Compound; Symmetry; Case; Theory; Remark; Result
trigonal CaMnSbO7; P-3; -; r²SCAN+U+rVV10; -; volume 14.5 A^3/atom
Li2H4TeO6; C2/m; -; r²SCAN+rVV10; -; E_form -1.43 eV/atom
Li2MgHfO4; P-4m2; -; an optimally tuned hybrid (PBE-based); -; "tuned amount of Fock exchange in the short range 31.0 %; second central moment of the Wannier function used in the tuning procedure 0.99 Å²"
Cs10Mg7Zn3As10; P-4m2; -; HSE06; -; calculated band gap 1.20 eV
orthorhombic Sc5Ta2N8; Cmcm; -; r2SCAN; -; E_form -1.88 eV/atom
SrBiMgSbO6; R3; -; r²SCAN+rVV10; -; bulk modulus B 122 GPa
cubic Hf4BN3; Pm-3m; neutral nitrogen vacancy (V_N), N-rich chemical potentials; r2SCAN; -; energy of formation 3.89 eV
cubic Sr4Be4Ge19(111) surface; I-43m; -; r2SCAN; may be polar; specific surface energy 0.96 J m-2
GaSbO4; P21/c; -; r²SCAN+rVV10, averaged at 300 K; -; average hole effective mass 1.57 m_0
hexagonal Mn4SnBi3(11-20) surface; P63/mmc; -; RPBE; -; E_ad of H using RPBE -0.30 eV
orthorhombic InGaAs2(010) surface; Pmn21; -; r²SCAN+rVV10; -; specific surface energy 0.68 J m-2
Tl2Sc6Sb3Te6; P-31m; (0001) surface; PBEsol; -; specific surface energy 0.16 J m-2
tetragonal CsTi4W6In4; P4/mmm; -; r²SCAN+rVV10; -; "mass density 9.48 g cm⁻³; signed distance to the hull of all other phases (positive above) 135 meV/atom; cohesive energy per atom 5.47 eV/atom; density of states at the Fermi level 0.56 per eV per atom"
MgZnTeSe; R3m; (01-18) surface; r2SCAN; -; specific surface energy 0.40 J m-2
rhombohedral RuCd2H6; R-3; -; r²SCANh; -; "calculated direct gap E_g^dir 4.10 eV; calculated band-gap energy (incl. SOC) 3.85 eV; mass density 6.65 g cm⁻³; signed distance to the hull of all other phases (positive above) -56 meV/atom"
trigonal CsNiGe2Te6; P312; -; r²SCAN+rVV10; -; bulk modulus B 22 GPa
hexagonal Mn2FeN3; P63/mmc; -; r2SCAN; -; "largest local moment 3.32 μB; μ_0M_s 0.00 T; absolute DOS spin polarization at E_F 0.00 %; energy advantage of parallel spin alignment over the best alternative arrangement -230 meV per magnetic atom"
rhombohedral Hf3N2(01-15) surface; R3m; -; r2SCAN; -; specific surface energy 1.87 J m-2
tetragonal CsTi2W5Bi; P4/nmm; -; r²SCAN+rVV10; -; "dominant facet family's share of the equilibrium crystal shape (ECS) area 91 %; degree of flatness of the equilibrium particle shape 20.20; elongation of the Wulff polyhedron 1; Wulff crystal sphericity 0.30"
trigonal ThSnAsN; P-3m1; spin-restricted; r²SCAN+rVV10; -; "mass density 8.16 g cm⁻³; cohesive energy per atom 5.64 eV/atom; density of states at the Fermi level 0.028 per eV per atom"
tetragonal SrB2C2(105) surface; I4/mcm; -; r2SCAN; may be polar; specific surface energy 1.44 J m-2
trigonal KLi5Nb6O12; P-3m1; -; r2SCAN; -; volume 10.0 A^3/atom
ullmannite-type IrSbSe; P213; -; r²SCAN+rVV10; -; total magnetic moment per atom 0.00 Bohr magnetons per atom
rhombohedral Al3MoO6; R32; -; r²SCAN+U; -; "mass density 4.89 g cm⁻³; signed distance to the hull of all other phases (positive above) 25 meV/atom"
rhombohedral Ca3MgCdSb2Te2; R3m; -; r²SCAN+rVV10; -; "modulus of rigidity 27 GPa; Young modulus 68 GPa"
FeIr2; Immm; (110) surface; r2SCAN; -; specific surface energy 2.22 J m-2
monoclinic MgIr5Ag2; P2/m; -; r2SCAN; -; volume 14.9 A^3/atom
tetragonal CuMgZnAlS4; I-4; -; r2SCAN; -; E_form -1.13 eV/atom
tetragonal ScCo2P2; I4/mmm; -; r2SCAN; -; bulk modulus B 177 GPa
InBF4; Pnma; -; r²SCAN+rVV10; -; "modulus of rigidity 5 GPa; Young modulus 15 GPa"
trigonal Mg11BeB18O39; P3m1; -; r2SCAN; -; volume 8.9 A^3/atom
rhombohedral MnCo2NiAl4; R-3m; neutral manganese vacancy (V_Mn), Mn-rich chemical potentials; r2SCAN; -; energy of formation -0.11 eV